- Si–O bond scission in Si(CH3)2(OH)–OSiH3 (low-k SiCOH cluster model) by HF together with H3O⁺ in water, 3 further explicit waters, etchant at 1 mol/L, its parts already together, direct path with no adduct: ωB97M-V/SMD//B3LYP-D4 (remark: this method missed its lab check) gas-phase electronic energy component of the Gibbs free energy of activation at 25 °C -22.3 kJ mol⁻¹, continuum solvation term of the activation Gibbs energy ΔG‡ at 25 °C 51.8 kJ mol⁻¹, zero-point vibrational energy (ZPVE) contribution to the Gibbs energy of activation at 25 °C 2.5 kJ mol⁻¹, thermal enthalpy contribution to ΔG‡ at 25 °C 3.7 kJ mol⁻¹, −TΔS contribution to ΔG‡ at 25 °C 45.8 kJ mol⁻¹
- β-Si3N4(0001) surface with 6.0 NH2 and 6.0 NH groups per nm², C atom (in C9H17HfN2; bonded to H, 2 C and Hf; one of 5 alike) of the adsorbed product of the step N-H* + HfCp(NMe2)3 → N-Hf(C5H5)(NMe2)2* + HNMe2, coverage 0.67 per nm²: r2SCAN ΔSCF on r2SCAN+rVV10 geometries (remark: not checked against measurements; the product may have lower forms) initial-state part of the C 1s shift (relative to C bonded to H, 2 C and Hf in gaseous HfCp(NMe2)3) -0.17 eV
- amorphous In-Ga-Zn oxide (In:Ga:Zn = 2:1:3), O atom (of a hydroxyl; neighbours Zn at 2.03 Å (which has 4 O), In at 2.16 Å (5 O), In at 2.41 Å (6 O); H at 1.019 Å; 1.02 Å from the defect) at interstitial H (charge +1; as a hydroxyl; nearest metals Zn at 2.4 Å, Zn at 2.4 Å, In at 2.7 Å, In at 2.8 Å and In at 2.8 Å), 1 eV broadening, energy scale calibrated to ZnO's measured peak: r2SCAN with a full core hole (remark: such values missed their lab check; a learned potential made the glass) photon energy at which the O K-edge absorption cross section first reaches 0.25 Mb 532.68 eV, spectral centroid Ec of the oxygen K-edge absorption in the range 528 to 548 eV 539.55 eV, O K-edge XAS peak position (1st of 2 peaks) 535.1 eV, position of the 2nd of 2 oxygen K-edge absorption peaks 540.2 eV
- Ni (space group Fm-3m), in tension along [111], other stresses relaxed: DFT (PBEsol) (remark: past the first instability in PBEsol) elastic strain energy per atom under a tensile strain of 30% 544.6 meV per atom
- SiCl2SiCl3 adsorbed on (112)-oriented, Si-terminated tetragonal WSi2 after prior adsorption of 4.8 N atoms/nm², 1.24 nm² cell: RPBE//rev-vdW-DF2 (remark: the same calculation in rev-vdW-DF2 missed its lab check on clean surfaces; the surface itself rearranges; the layer rearranges into a lower form than its reference; an adsorbed state may be short-lived) adsorption energy difference from the bare surface (positive if weaker) 0.39 eV
- gas-phase ion-pair formation e⁻ + WHEt5 → WEt5⁺ + H⁻ + e⁻: B2GP-PLYP-D3(BJ)//ωB97X-D3(BJ) (remark: not checked against measurements) thermochemical reaction threshold ΔE(0 K) 7.49 eV
- amorphous In-Zn mixed oxide with a molar In-to-Zn ratio of 2:1, In atom (with a share of the trapped electrons; neighbours O at 2.07, 2.16, 2.26, 2.37 and 2.39 Å; nearest metal In at 2.94 Å; 6.71 Å from the defect) at an O vacancy holding one H (charge -1; as H on metal; the missing O was bonded to 3 In and 1 Zn; nearest metals In at 1.8 Å, In at 2.3 Å, Zn at 2.7 Å, In at 3.7 Å and In at 3.8 Å): HSE06 ΔSCF on r2SCAN geometries (remark: not checked against measurements; a learned potential made the glass; it may ionize in a larger cell; metals trap two of the electrons, and in HSE06 such forms are almost never as stable as charge +1; without the cell's charged background, about 0.2 eV higher per unit of positive charge) indium 3d core-level binding energy minus its mean value in the film without defects -0.57 eV
- gaseous GaHCl2, name: dichlorohydridogallium: binary-encounter-Bethe (BEB) theory on Hartree-Fock orbitals with an ωB97M-V threshold (remark: this method missed its lab check) maximum total electron-impact ionization cross section 9.35 Å²
- gallium(III) arsenide, Si_Ga–V_Ga complex, charge 0, spin 1, about C1 symmetry, nucleus: Ga with 4 As at 2.45 to 2.47 Å, 2.45 Å from the atom with the most spin: r2SCAN on HSE06 geometries (remark: the ground state is unsure) atomic spin population (Voronoi partitioning) 0.012 electrons
- the gas-phase abstraction VCl4 + H → VCl3 + HCl: transition-state theory with Eckart tunneling on PBE0-D3(BJ)//ωB97X-D3(BJ) (remark: not checked against measurements) common logarithm of the high-pressure limiting rate coefficient in cm³ molecule⁻¹ s⁻¹ at 100 °C -10.2, common logarithm of the high-pressure limiting rate coefficient in cm³ molecule⁻¹ s⁻¹ at 200 °C -10.0, common logarithm of the high-pressure limiting rate coefficient in cm³ molecule⁻¹ s⁻¹ at 300 °C -9.9, common logarithm of the high-pressure limiting rate coefficient in cm³ molecule⁻¹ s⁻¹ at 400 °C -9.8
- Mo(CO)6 adsorbate on a Mo/Si-terminated (110) slab of tetragonal MoSi2: detailed balance with unit sticking on r2SCAN+rVV10//rev-vdW-DF2 (remark: the same calculation in rev-vdW-DF2 missed its lab check on binding energies) log10(kd/s⁻¹) for desorption at 200 °C 4.7, log10(kd/s⁻¹) for desorption at 300 °C 6.9, log10(kd/s⁻¹) for desorption at 400 °C 8.5
- a single Sn adatom at an A step (with a square microfacet) of Rh(111): RPBE ΔE(terrace → step foot) -0.839 eV
- iridium dioxide (space group P4_2/mnm, #136), Au_O defect: RPBE on r2SCAN geometries (remark: not checked against measurements) Au impurity formation energy, referenced to bulk Au and O2 6.38 eV
- purple gold (space group Fm-3m, #225), free-standing (110) slab, 2.97 nm thick,, 14 atomic layers, 300 K, current along [1-10]: RPBE on rescaled r2SCAN geometries (remark: not checked against measurements) width-normalized ballistic conductance 24.7 G₀/nm, conductance per unit cross-section in the ballistic limit 0.634 ×10¹⁵ S/m², ballistic conductance per unit area normalised by its bulk value 0.907, relative conductivity σ/σ_bulk (constant-τ approximation, same τ for both) 0.775
- amorphous Ga-Zn mixed oxide with a molar Ga-to-Zn ratio of 1:1, Ga atom (bonded to 5 O; 3.83 Å from the defect) at an O vacancy holding one H (charge -1; as H on metal; the missing O was bonded to 1 Ga and 3 Zn; nearest metals Zn at 1.7 Å, Ga at 1.7 Å, Zn at 1.8 Å, Zn at 2.1 Å and Zn at 3.7 Å): DFT (r2SCAN) (remark: not checked against measurements; a learned potential made the glass; it may ionize in a larger cell; metals trap two of the electrons; without the cell's charged background, about 0.2 eV higher per unit of positive charge; with the core hole its sign may differ) Ga 1s XPS binding energy shift (initial-state approximation) referenced to the mean of all Ga sites in the defect-free film -0.30 eV, initial-state ΔBE(Ga 1s) vs. the same atom without the defect 0.04 eV
- amorphous In2O3, O atom (bonded to 4 In; 3.18 Å from the defect) at an O vacancy holding one H (charge +1; as H on metal; the missing O was bonded to 4 In; nearest metals In at 2.2 Å, In at 2.3 Å, In at 2.3 Å, In at 2.6 Å and In at 3.9 Å): DFT (r2SCAN) (remark: not checked against measurements; a learned potential made the glass; without the cell's charged background, about 0.2 eV higher per unit of positive charge; with the core hole its sign may differ) O 1s XPS binding energy shift (initial-state approximation) referenced to the mean of all O sites in the defect-free film 0.04 eV, initial-state ΔBE(O 1s) vs. the same atom without the defect 0.18 eV